formula  space group  case  method  result  experiment
InN  Pm-3n  -  r2SCAN+rVV10  formation energy from the elements 0.0 eV/atom  InN (P63mc): formation enthalpy -0.0911 eV/atom (298 K)
ZnGa2SiAs4  I-42m  (211) surface  r2SCAN+rVV10  surface formation energy 1.0 J/m2  -
tetragonal Ba₃CoO₅  P4/ncc, #130  -  r2SCAN+rVV10  formation energy from the elements -2.5 eV/atom  -
cubic Ti₁₂(PO₄)N₁₂  I-43m, #217  -  r²SCAN  bulk elastic modulus 218 GPa  -
CsY2ThAs2Te2  R-3m  -  r²SCAN  net magnetic moment μ 0.0 Bohr magnetons per atom  -
orthorhombic Ba₂La₂GeS₃  Pmma, #51  -  PBEsol  net magnetic moment μ 0.0 Bohr magnetons per atom  -
ThTiN2  Pmmn  -  r²SCAN  net magnetic moment μ 0.0 Bohr magnetons per atom  -
rhombohedral Y₁₂ScMg₄₅  R3m, #160  -  r²SCAN  volume 25 A^3/atom  -